Calculated properties

GGA-PBEsol run on hexagonal LuN₂Ta (space group P6₃/mmc) finished: electronic DOS in a window of about ±0.2 eV centered on the Fermi energy = 0.024 states/eV per atom, shear modulus (VRH average) = 195.3 GPa, VRH-averaged elastic modulus E = 474.6 GPa, stiffness matrix element C11 = 528.6 GPa, stiffness matrix element C12 = 153.0 GPa, stiffness matrix element C13 = 147.9 GPa
SevenNet-0 (machine-learned potential) run on YZr2N3 (space group I4/mmm), -0.5% biaxial strain in the (001) plane finished: lowest q = 0 optical phonon frequency ν_opt (minus sign if imaginary) = 125.9 1/cm